First-principles data

Calculations on a vacuum-separated HfO$_{2}$ (011) slab containing 8 cation planes and constructed from the non-centrosymmetric orthorhombic structure (space group Pca2_1) (P ∥ c, 3 × (O → 2 F) per face, 37 Å² cell) with r2SCAN+rVV10 (remark: not checked against measurements) yield a mean bond length of F bound to 1 cation (at the polarization's positive face) of 1.88 Å, a mean Bader charge of F bound to 1 cation (at the polarization's positive face) of -0.66 e, an average bond length d$_{avg}$ of F coordinated to 2 metal atoms at the surface with positive polarization charge of 2.16 Å, an average Bader charge on F atoms bonded to 2 cations at the positively polarized surface of -0.76 e, an average bond length d$_{avg}$ of F coordinated to 3 metal atoms at the surface with positive polarization charge of 2.25 Å and an average Bader charge on F atoms bonded to 3 cations at the positively polarized surface of -0.77 e.